CeHfNi2 (space group Amm2), (113) surface, no spin by r2SCAN meta-GGA → surface energy γ 1.6 J/m^2
CrFeMgO4 (space group Imma) by r2SCAN+U (remark: with most of the surface rearranged) → Wulff shape elongation 1.031, degree of flatness of the equilibrium particle shape 1.01, surface energy weighted by Wulff facet area fractions 1.48 J/m^2, formation energy of a 5 nm nanoparticle -2.210 eV/atom
CuLa2Si2 (space group C2/m) by r2SCAN meta-GGA → Wulff shape elongation 1.13, degree of flatness of the equilibrium particle shape 1.187, percentage of total facet area from the dominant form in the equilibrium morphology 30 %, surface energy weighted by Wulff facet area fractions 0.94 J/m^2, formation energy of a 5 nm nanoparticle -0.523 eV/atom, particle sphericity from the Wulff construction 0.90
Al4Mg8Sr (space group I4/mmm) by r2SCAN meta-GGA → bulk modulus K 47 GPa
Sr2Ag5In3 (space group Ibam) by r2SCAN meta-GGA → mean atomic volume 25 Å3/atom
Fe7Ga3 (space group C2/m) by r2SCAN meta-GGA → largest atomic magnetic moment 2.74 Bohr magnetons, saturation magnetic polarisation J_s 1.67 T, magnitude of the spin polarisation P at the Fermi energy 39 %, min(E_non-FM) − E_FM 38 meV per magnetic atom
Bi32Ca15GeO64 (space group C2/m) by HSE06 hybrid DFT → computed band gap with SOC 1.84 eV
Ba3O9W2 (space group R-3c) by HSE06 hybrid DFT → computed minimum direct band gap 5.18 eV, computed band gap with SOC 5.09 eV, crystal density 7.31 g/cm³, energy relative to the most stable decomposition products 11 meV/atom
ThCu4Al8 (space group I4/mmm), (101) surface by r2SCAN meta-GGA → surface energy γ 1.2 J/m^2
O10TlV4 (space group C2/m) by r2SCAN meta-GGA → formation energy from the elements -2.4 eV/atom
MgNZr2 (space group R-3m), Cu as a dilute alloying solute by r2SCAN meta-GGA → solution enthalpy ΔH_sol of copper 0.63 eV, dissolution energy of copper at saturation 1.04 eV, change in supercell volume due to one Cu atom -8.4 Å³, enthalpy of solution at saturation relative to that from the pure element 0.41 eV
Co8Fe (space group I4/mmm), Rh as a dilute alloying solute by r2SCAN meta-GGA → solution enthalpy ΔH_sol of rhodium -0.33 eV, dissolution energy of rhodium at saturation -0.27 eV, change in supercell volume due to one Rh atom 3.5 Å³